Computed values

orthorhombic Pt<sub>2</sub>Co<sub>5</sub>Cu (Cmmm) by LDA -> density of states within about 0.2 eV of the Fermi energy 1.179 states/eV per atom, spin polarization P close to the Fermi level -64.62 %, largest local spin magnetic moment μ<sub>spin</sub> 1.612 μB, MAE per atom (> 0 for easy axis) 0.734 meV/atom, K<sub>MCA</sub> (> 0 for an easy axis) 10.26 MJ/m³, element-resolved orbital moment for the most magnetic element 0.074 μB
orthorhombic NbCr<sub>5</sub> (Cmmm) by HSE06 -> density of states within about 0.2 eV of the Fermi energy 0.446 states/eV per atom
PbCrF4 (C2/m) by SevenNet-0 (machine-learned potential) -> lowest ω<sub>opt</sub>(Γ) (< 0 if imaginary) 69.34 cm-1
monoclinic La<sub>4</sub>Rh<sub>4</sub>InPb (C2/m) by r2SCAN -> density of states within about 0.2 eV of the Fermi energy 0.662 states/eV per atom
Nb3WCo8Al4 (Pm-3m) by r2SCAN -> density of states within about 0.4 eV of the Fermi energy 0.200 states/eV per atom, spin polarization P close to the Fermi level 90.25 %, largest local spin magnetic moment μ<sub>spin</sub> 1.231 μB
tetragonal Ni<sub>5</sub>Pd (P4/mmm), ferromagnetic configuration by LDA -> calculated band-gap energy 0.00 eV
Hf3Co4Al (R-3m), on the lattice of Hf3Ru4Al by rev-vdW-DF2 -> total magnetic moment per atom 0.38 μ_B/atom
orthorhombic Pb<sub>2</sub>HgSnS<sub>4</sub> (Pmm2) by SevenNet-0 (machine-learned potential) -> lowest ω<sub>opt</sub>(Γ) (< 0 if imaginary) -100.5 cm-1
rhombohedral In<sub>2</sub>Al<sub>5</sub>As<sub>6</sub>P (R3m) by MACE-MPA-0 (machine-learned potential) -> bulk modulus B<sub>0</sub> 73 GPa
rhombohedral Cr<sub>3</sub>S<sub>4</sub> (R-3), under an applied pressure of 8 GPa by rSCAN -> calculated band-gap energy 0.00 eV
tetragonal Fe<sub>3</sub>Pt<sub>4</sub>Cu (P4/mmm) by PBEsol -> bulk modulus B<sub>0</sub> 229 GPa
monoclinic CuGeSiP<sub>3</sub> (Cm), (100)-plane biaxial strain: -1.5% by r2SCAN -> longest Ge–X distance (X = first-shell neighbor) 2.418 angstrom, perpendicular strain ε<sub>⊥</sub> along the (100) normal 0.940 %
monoclinic Pt<sub>2</sub>Co<sub>3</sub>Ni<sub>2</sub>Al<sub>7</sub> (P2/m), sheared by +3% between the [010] and [100] axes by PBEsol+SOC -> total magnetic moment per atom 0.11 μ_B/atom
tetragonal Pd<sub>4</sub>MnNi<sub>4</sub> (I4/mmm) by SevenNet-0 (machine-learned potential) -> C44 77.92 GPa, ν (Hill average) 0.366, longitudinal acoustic velocity (polycrystalline average) 4.564 km/s, polycrystalline shear wave velocity 2.099 km/s, Debye temperature derived from elastic moduli 298.7 K
LaY2ScP4 (Imma), -0.75% biaxial strain in the (001) plane by r2SCAN -> longest Sc–X distance (X = first-shell neighbor) 2.853 angstrom, perpendicular strain ε<sub>⊥</sub> along the (001) normal 0.444 %
orthorhombic NbFePd4 (Cmmm, no. 65) by PBEsol -> density of states within about 0.4 eV of the Fermi energy 0.711 states/eV per atom, largest local spin magnetic moment μ<sub>spin</sub> 2.415 μB
cubic NaBaTiBiO6 (F-43m, no. 216), +0.5% biaxial strain in the (001) plane by HSE06 -> total energy per atom referenced to zero strain 0.578 meV/atom, ⟨σ<sub>∥</sub>⟩ (tension positive) 1.781 GPa
tetragonal Sc<sub>2</sub>Rh<sub>4</sub>SnGe (P4/nmm) by HSE06 -> formation energy from the elements -1.13 eV per atom
rhombohedral LiOsCl<sub>6</sub> (R-3) by BEEF-vdW -> calculated band-gap energy 0.44 eV
hexagonal SnTe (P6<sub>3</sub>/mmc), initialized in the wurtzite phase by HSE06 -> calculated band-gap energy 0.73 eV [experiment: SnTe (NaCl type, Fm-3m): band gap 0.18 eV (300 K)]
tetragonal Pd<sub>6</sub>NiBi (P4/mmm) by PBEsol+SOC -> density of states within about 0.2 eV of the Fermi energy 1.407 states/eV per atom, largest local spin magnetic moment μ<sub>spin</sub> 0.670 μB, largest single-atom μ<sub>orb</sub> (magnitude) 0.091 μB
PtAgRu6 (P2/m) by HSE06 (remark: without LO-TO splitting) -> maximum zone-center phonon frequency (no LO-TO splitting) 251 cm-1
CaWO4 (I41/a), +2.25% shear strain between [110] and [001] by HSE06 -> calculated lowest direct band-gap energy E<sub>dir</sub> 5.590 eV, median energy of optical excitations 10.07 eV
orthorhombic MgTeMoO<sub>6</sub> (P2<sub>1</sub>2<sub>1</sub>2) by r2SCAN+rVV10 -> calculated lowest direct band-gap energy E<sub>dir</sub> 3.342 eV
trigonal Co<sub>2</sub>NiPd<sub>3</sub> (P3m1) by LDA -> density of states within about 0.2 eV of the Fermi energy 1.192 states/eV per atom, spin polarization P close to the Fermi level -69.12 %, largest local spin magnetic moment μ<sub>spin</sub> 1.903 μB
monoclinic Ga<sub>4</sub>TeSe<sub>3</sub> (Cm), +1.6% [010] uniaxial strain by PET-OMat-S+D3(BJ) (machine-learned potential) -> total energy per atom referenced to zero strain 1.514 meV/atom, longitudinal stress in uniaxial tension (+) or compression (−) 1.146 GPa
tetragonal Sr<sub>2</sub>PdH<sub>4</sub> (I4/mmm) by r2SCAN -> m<sub>h</sub>* (harmonic average over directions) 0.924 m_e, G<sub>H</sub> 21.33 GPa, isotropic Young's modulus in the Voigt–Reuss–Hill (VRH) scheme 54.48 GPa, C11 85.14 GPa, C12 14.31 GPa
tetragonal Rh<sub>5</sub>Ni<sub>2</sub> (I4/mmm), under an applied pressure of 6 GPa by r2SCAN -> density of states within about 0.2 eV of the Fermi energy 1.276 states/eV per atom, spin polarization P close to the Fermi level -17.39 %, largest local spin magnetic moment μ<sub>spin</sub> 0.774 μB
W2C (P-31m), +2% biaxial strain in the (11-20) plane by r2SCAN (remark: doubtful: two programs disagree under PBEsol) -> reflectance (589 nm) 51.90 %, imaginary refractive index (589 nm) 2.985, imaginary refractive index (193 nm) 2.197
PbCO3 (Pmmn), at 2 GPa by TASK (remark: doubtful) -> m<sub>h</sub>* (harmonic average over directions) 2.710 m_e
tetragonal TiPtNiHg (I-4m2) by BEEF-vdW -> formation energy from the elements -0.23 eV per atom
tetragonal UNTe (P4/nmm) by rVV10+SOC (remark: doubtful) -> total magnetic moment per atom 0.23 μ_B/atom